Calculated properties

crystal  theory  phonon cutoff frequency ν$_{max}$, excluding LO–TO splitting [cm⁻¹]  zero-point energy [eV/atom]  phonon entropy at 298 K per mole of formula units [J/(mol K)]
α-boron  rev-vdW-DF2  1175  0.130  5.6